Formula	Symmetry	Case	Method	Result
Si-I	-	Ru_Si center	r²SCAN	distance from the Ru atom to its nearest neighbour, Si (charge 0) 2.32 Å; displacement of the Ru atom from the lattice site (charge 0) 0.04 Å
GeSi3	P-4m2, tetragonal	Ru_Si center, chemically ordered alloy, 1c position with a first shell of 4 Si at a mean radius of 2.36 Å	HSE	distance from the Ru atom to its nearest neighbour, Si (charge 0) 2.30 Å; displacement of the Ru atom from the lattice site (charge 0) 0.04 Å
beta-MoSi2	P6222, hexagonal	Ru_i center	HSE	distance from the Ru atom to its nearest neighbour, Si (charge -2) 2.11 Å
zinc-blende GeSi	-	Ru_Ge center	HSE	distance from the Ru atom to its nearest neighbour, Si (charge 0) 2.31 Å; displacement of the Ru atom from the lattice site (charge 0) 0.06 Å; distance from the Ru atom to its nearest neighbour, Si (charge -1) 2.28 Å; displacement of the Ru atom from the lattice site (charge -1) 0.13 Å